At the r2SCAN-D4//ωB97X-D3(BJ) level, gaseous CoMe(CO)4 (name: tetracarbonyl(methyl)cobalt) (remark: not checked against measurements) shows a VDE of the anion after isomerisation of 2.46 eV. At the ωB97M-V//ωB97X-D3(BJ) level, gaseous BH3(OH2) (name: aquatrihydridoboron) (remark: not checked against measurements; the ion is at best metastable) shows a VDE of the anion (dissociated into weakly bound fragments) of 0.53 eV. According to ωB97M-V//ωB97X-D3(BJ), gaseous Au(PF3) (name: (trifluorophosphine)gold) (remark: not checked against measurements; unsure, as CCSD(T) disagrees) has an anion VDE of 2.47 eV. According to PBE0-D3(BJ)//ωB97X-D3(BJ), gaseous AlH3(OH2) (name: aquatrihydridoaluminium) (remark: not checked against measurements; the ion is at best metastable) has a VDE of the anion (dissociated into weakly bound fragments) of 1.56 eV. At the CCSD(T)//ωB97X-D3(BJ) level, gaseous Ru(CO)(PH3) (name: carbonyl(phosphine)ruthenium) (remark: not checked against measurements) shows an anion VDE of 1.44 eV. According to ωB97M-V//ωB97X-D3(BJ), gaseous Sb2 (name: diantimony) (remark: not checked against measurements; spin-contaminated) has an anion VDE of 1.42 eV. According to PBE0-D3(BJ)//ωB97X-D3(BJ), gaseous RhI3 (name: rhodium triiodide) (remark: not checked against measurements; a ground state's spin is unsure; not a one-electron transition, so may not be a spectrum's first strong band; probably a little low, as the bonds to iodine come out too short) has an anion VDE of 4.10 eV. According to B2GP-PLYP-D3(BJ)//ωB97X-D3(BJ), gaseous MnI(CO)3 (name: tricarbonyliodomanganese) (remark: not checked against measurements; spin-contaminated; probably a little low, as the bonds to iodine come out too short) has an anion VDE of 1.82 eV. At the PBE0-D3(BJ)//ωB97X-D3(BJ) level, gaseous ReO2H (name: hydridodioxorhenium) (remark: not checked against measurements) shows an anion VDE of 2.50 eV. According to r2SCAN-D4//ωB97X-D3(BJ), gaseous WCp(NO) (name: (cyclopentadienyl)(nitrosyl)tungsten) (remark: not checked against measurements) has an anion VDE of 1.54 eV. According to B2GP-PLYP-D3(BJ)//ωB97X-D3(BJ), gaseous HfI(NMe2)3 (name: tris(dimethylamido)iodohafnium) (remark: not checked against measurements; probably a little low, as the bonds to iodine come out too short; the ion is at best metastable) has an anion VDE of 0.88 eV. According to CCSD(T)//ωB97X-D3(BJ), gaseous AsI2 (name: arsenic diiodide) (remark: not checked against measurements; a ground state's spin is unsure; probably a little low, as the bonds to iodine come out too short) has an anion VDE of 2.10 eV. At the r2SCAN-D4//ωB97X-D3(BJ) level, gaseous IrHF (name: fluorohydridoiridium) (remark: not checked against measurements) shows an anion VDE of 2.78 eV. At the CCSD(T)//ωB97X-D3(BJ) level, gaseous SiEt2Cl2 (name: dichlorodiethylsilane) (remark: not checked against measurements; the ion is at best metastable) shows an anion VDE of 2.13 eV. According to r2SCAN-D4//ωB97X-D3(BJ), gaseous RhCp(PH3) (name: (cyclopentadienyl)(phosphine)rhodium) (remark: not checked against measurements) has an anion VDE of 1.19 eV. At the r2SCAN-D4//ωB97X-D3(BJ) level, gaseous Zr(NMe2)2 (name: bis(dimethylamido)zirconium) (remark: not checked against measurements) shows an anion VDE of 0.35 eV.